DFT results

NbTaC2 (P-6m2, No. 187), neutral Nb-site vacancy, 32-atom host supercell, chemical potentials taken from the elemental phases / DFT (LDA) / ΔE_f: 5.13 eV
hafnium ditelluride (HfTe2) (P-3m1, No. 164), neutral Hf-site vacancy, 27-atom host supercell, Hf-rich regime / DFT (PBE) (remark: doubtful: it includes the strain energy of another functional's geometry) / ΔE_f: 3.81 eV
zinc-blende InAs (F-43m), neutral In-on-As antisite, 32-atom cell, In-rich / DFT (PBEsol) / ΔE_f: 1.78 eV
Ga3N2P (P3m1, No. 156), neutral Ga-on-N antisite (site 3 of 4), 36-atom host supercell, chemical potentials taken from the elemental phases / PBEsol+D3 (remark: doubtful: it includes the strain energy of another functional's geometry) / ΔE_f: 4.09 eV